At the rev-vdW-DF2 level, the elementary step COOH* + * → CO2* + H* on Ru(0001) shows a transition-state O–H bond length for the bond being broken of 1.40 angstrom, an abs(ν_imag) at the TS, rigid slab of 1252 1/cm, a net Bader charge of the adsorbate at the transition state of -0.74 e and a ΔZPE‡ (forward) of -0.24 eV.